Simulation summary

terbium platinum antimonide TbPtSb (space group F-43m, no. 216), (110)-oriented surface, 4.6 Å thick film by DFT (r2SCAN) (remark: doubtful: the cell isn't fully relaxed) → E_surf 1.27 J/m2
sodium silver chloride NaAg2Cl3 (space group I4/mmm, no. 139), (100)-oriented surface, 5.8 Å thick film by PET-OMAD-S+D3(BJ) (machine-learned potential) → E_surf 0.62 J/m2
Cu-Al compound Cu2Al (space group P-3m1, no. 164), (10-10)-oriented surface, 10.7 Å thick film by EAM (force field) → E_surf 1.39 J/m2
Ba2CN2Br2(010) surface (space group C2/m, no. 12), 4.6 Å thick film by DFT-PBEsol → E_surf 0.31 J/m2